Simulation summary

According to PBE, hexagonal VN (vanadium nitride) (P6_3/mmc, no. 194) has a density of 6.21 g/cm3, a cohesive energy (E_coh) of 6.38 eV per atom and a density of states at the Fermi level of 0.55 per eV per atom. In the lab, VN (NaCl type, Fm-3m) shows a density of 6.102 g/cm³ (X-ray density). In the lab, VN (cubic, Fm-3m) shows a cohesive energy of 6.24 eV per atom (atomization enthalpy at 298 K, thermochemical cycle).
According to r2SCAN, cubic Fe6PtGa (Fm-3m, no. 225) has a density of 9.80 g/cm3, an energy above the lowest-energy combination of other phases of 70 meV atom⁻¹, a cohesive energy (E_coh) of 4.68 eV per atom and a density of states at the Fermi level of 0.70 per eV per atom.
At the r2SCAN+rVV10 level, orthorhombic BaLu2S4 (Cmcm, no. 63) shows a density of 6.00 g/cm3, an energy above the lowest-energy combination of other phases of 34 meV atom⁻¹ and a cohesive energy (E_coh) of 5.81 eV per atom. Experiment gives BaLu2S4 (CaFe2O4 type, Pnma) a density of 5.99 g/cm³ (X-ray density).
According to r2SCAN, monoclinic Li7Si2O6(AsO4) (Cm, no. 8) has a density of 2.83 g/cm3, an energy above the lowest-energy combination of other phases of 21 meV atom⁻¹ and a cohesive energy (E_coh) of 5.04 eV per atom.
According to r2SCAN, CsCo2Bi2 (I4/mmm) has a density of 8.27 g/cm3, an energy above the lowest-energy combination of other phases of 329 meV atom⁻¹, a cohesive energy (E_coh) of 2.83 eV per atom and a density of states at the Fermi level of 0.58 per eV per atom.
According to r2SCAN, monoclinic SrRuVO5 (C2/c, no. 15) has a density of 5.06 g/cm3, a cohesive energy (E_coh) of 5.71 eV per atom and a density of states at the Fermi level of 0.225 per eV per atom.
At the PBE level, antiperovskite Pr3InN (Pm-3m, no. 221) shows a density of 6.93 g/cm3, an energy above the lowest-energy combination of other phases of -101 meV atom⁻¹ and a density of states at the Fermi level of 0.40 per eV per atom.
According to r2SCAN+U+rVV10, monoclinic Be2MnO3 (Cc, no. 9) has a density of 3.88 g/cm3 and an energy above the lowest-energy combination of other phases of 89 meV atom⁻¹.